DFT results

| formula | symmetry | system | theory | remark | result | observed |
|---|---|---|---|---|---|---|
| alpha-MgH2 | P42/mnm | (001) surface, 9.0 Å film | PBEsol+D3(BJ) | - | ionization potential 5.39 eV | - |
| SnPb$_3$Se$_2$Te$_2$ | C2/m | - | PET-OMat-S (machine-learned potential) | - | volume 32.0 Å³/atom | - |
| cotunnite-type BaCl$_2$ | - | - | rVV10 | doubtful: it includes the strain energy of another functional's geometry | formation energy -2.85 eV/atom | formation enthalpy -855 kJ/mol (298 K) |
| Ti$_3$MoAl$_8$ | Imm2 | - | DFT (r2SCAN) | - | density of states within about 0.4 eV of the Fermi level 0.517 states/eV per atom | - |
| Y$_3$Si$_2$F | P$\bar{4}$m2 | neutral vacancy on the F sublattice, 24-atom supercell, elemental reference states | SevenNet-0 (machine-learned potential) | - | formation energy 4.88 eV | - |
| ZrMoTeO8 | P3m1 | - | HSE06@PBE | - | calculated smallest direct gap 5.141 eV | - |
| zincblende AlAs | - | - | LAK | - | calculated band gap 2.19 eV | band gap 2.15 eV (300 K) |
| Mg$_2$SnSiN$_4$ | Pc | - | SevenNet-0 (machine-learned potential) | - | bulk modulus 142 GPa | - |
| (11$\bar{2}$0) AlTaCSi surface | R3m | t$_{film}$ = 7.6 Å | DFT (r2SCAN) | - | work function 4.11 eV | - |
| SnSi$_3$ | P1 | - | DFT (PBE) | - | density of states within about 0.4 eV of the Fermi level 0.128 states/eV per atom | - |
| (110) δ′-Ti$_2$N surface | - | t$_{film}$ = 10.2 Å | DFT (PBEsol) | - | mean distance to the nearest neighbour 1.997 Å; distance between the film's outermost nuclei 8.601 Å; shortest distance between two atoms 1.915 Å | - |
| (100) HfPtGe$_2$ surface | Pmn2$_1$ | t$_{film}$ = 7.7 Å | rev-vdW-DF2 | doubtful: it includes the strain energy of another functional's geometry | surface energy 1.56 J/m2 | - |
| normal spinel Mg$_2$SnO$_4$ | - | - | DFT (PBEsol) | - | lattice constant a 8.580 Å | a = 8.6 Å (H1_1 (spinel type), diffraction) |
| TaW2CN2 | Amm2 | (010) surface, 8.8 Å film | MACE-MPA-0 (machine-learned potential) | - | surface energy 2.23 J/m2 | - |
| GeSi$_{11}$ | P3m1 | - | MS2 | - | calculated widest gap near the Fermi level 0.797 eV; calculated gap between filled and empty levels 0.797 eV | - |
| Janus SnSSe | - | two-dimensional (2D) nanosheet, 1-layer | RPBE+D3 | - | calculated smallest direct gap 1.458 eV | - |